First-principles data

Crystal	Space group	Functional	Formation energy [eV/atom]
TeOF2	Pca21	r²SCAN+rVV10	-1.80
YMg7Ag5	Imm2	DFT (r2SCAN)	-0.17